Computed values

single N-for-O substitution in a low-density model of amorphous InGaZnO4 at 5.24 g/cm³, Fermi level at the conduction-band minimum, relative to ½N2 and ½O2 by DD-PBE0 (remark: a learned potential made the glass; not checked against measurements, and a related check on crystals missed) → standard deviation over sites of the formation energy (charge +1) 0.40 eV, standard deviation over sites of the formation energy (charge -1) 0.35 eV